DFT results

Mg3AgSb3 (P21/m) was studied in r2SCAN+rVV10, where its density equals 5.04 g/cm3, its formation energy ΔE_cp relative to the most competing phases equals 147 meV atom⁻¹, its cohesive energy per atom equals 2.63 eV per atom and its DOS(E_F) equals 0.36 per eV per atom.